DFT results

crystal & symmetry & system & method & remark & result \\
\hline
non-crystalline Hf₂Si₂O₅N₂ & - & reaction Hf-N + NH3 → Hf-NH2 + H-N of one molecule with one Hf-N bond, at one 2.06 Å bond picked for a low transition state, with the attacked Hf bonded to 3 O and 2 N, and the leaving N to 4 Hf at angles of 94°, 103° and 136° to the bond, with the molecule beside it, before it reacts & r²SCAN+rVV10 & a learned potential made the glass & distance from the attacked Hf to the leaving N 2.07 Å; distance from the attacked Hf to the molecule's N 2.29 Å; distance from the molecule's N to the transferred H 1.03 Å; distance from the leaving N to the transferred H 2.94 Å \\
In₂PtLi & Fm3̄m, no. 225 & r2SCAN-optimized geometry & HSE06 + Boltzmann transport with a constant relaxation time & the same calculation in r2SCAN missed its lab check on Hall coefficients for a constant mean free path & ordinary weak-field Hall coefficient at 295 K (negative if electron-like) 1.69 ×10⁻¹⁰ m³/C \\
Al₇ScN₈ & Cm, no. 8 & B_N defect, chemically ordered alloy, 2a site, 4 Al neighbors, mean bond length 1.94 Å & HSE06 & the host's gap may be too narrow & transition level above valence band (-1/-2) 3.33 eV; transition level below conduction band (-1/-2) 2.05 eV \\
Si(110) surface with each topmost Si atom bonded to one F atom & - & etch step (*Si)SiF3 + HF(g) → *SiH + SiF4(g) (HF breaking the last Si-Si back bond; once the site has reacted with 2 F2), supercell cross-section 1.25 nm² & RPBE//r²SCAN+rVV10 & not checked against measurements; may include the relief of strain in an etched pit & reaction energy (from the separated reactants to the separated products) -3.64 eV; reaction energy (from the separated reactants to the adsorbed products, before desorption) -3.15 eV; desorption energy of the gaseous product -0.49 eV \\
amorphous Ga₂O₃ (a-Ga₂O₃) & - & O atom (bonded to 3 Ga; 2.79 Å from the defect) (the higher in coupling of 2 such) at interstitial H (charge -1; as H on metal; nearest metals Ga at 1.5 Å, Ga at 2.3 Å, Ga at 3.0 Å, Ga at 3.4 Å and Ga at 3.5 Å) & HSE06 on r²SCAN geometries & such values missed their lab check; a learned potential made the glass; usually not the lowest form at this charge; includes a lasting rearrangement of the glass & quadrupole coupling C_Q of ¹⁷O 5.65 MHz \\
bixbyite In2O3 & Ia-3 & Ni on In's site, charge 0, spin 1/2, on the In site with 6 O at a mean 2.18 Å, about Ci symmetry, nucleus: In with 6 O at 2.14 to 2.27 Å, 3.3 Å from the atom with the most spin, mean of 2 alike & DD-PBE0 on HSE06 geometries & - & quadrupole coupling eQVzz/h of ¹¹⁵In 165 MHz; net spin on the atom (in its Voronoi cell) 0.000 electrons \\
C diffusion along the coincidence interface of Rh(111) with Si-terminated 3C-SiC(111) & - & 4:3 coincidence cell, rotation angle 30°, SiC strained by 0.7% and 0.7% & PBEsol & the same calculation in r2SCAN missed its lab check; an idealized interface & migration barrier of the interstitial C (along [-101]) 1.59 eV; migration barrier of the interstitial C (along [1-21]) 1.59 eV \\
InGaZnO₄ (amorphous, low density, 5.24 g/cm³) & - & O atom (bonded to 1 In, 1 Ga and 2 Zn at 1.86 to 2.34 Å), defect-free, melt-quenched sample 5 & HSE06 on r²SCAN geometries & such values missed their lab check; a learned potential made the glass & quadrupole coupling C_Q of ¹⁷O 4.10 MHz \\